1. Pd6SeS [No. 12], superlattice, 2/2 stacking: DFT (r2SCAN) mean distance from S to its 6 nearest neighbours 2.371 Å, mean distance from Se to its 6 nearest neighbours 2.427 Å
2. Ca2Mg4Se3S3 [No. 10], superlattice, 1/1 stacking: hybrid DFT (HSE06) mean distance from S to its 6 nearest neighbours 2.749 Å, mean distance from Se to its 6 nearest neighbours 2.750 Å
3. Pb2CdSnS4 [No. 10]: DFT (r2SCAN) mean distance from S to its 6 nearest neighbours 2.903 Å
4. CaCe3Se2S2 [No. 65], superlattice, 1/1 stacking: DFT (PBEsol) mean distance from S to its 6 nearest neighbours 2.875 Å